{"formula": "(010)-oriented IrNi5 surface", "sg": "No. 38", "case": "7.6 Å thick layer", "xc": "HSE06 hybrid DFT", "magnetization M [Bohr magnetons per atom]": 0.94}
{"formula": "Mn3Fe4", "sg": "No. 139", "xc": "MEAM (force field)", "remark": "without LO-TO splitting", "highest Γ-point phonon frequency [1/cm]": 260}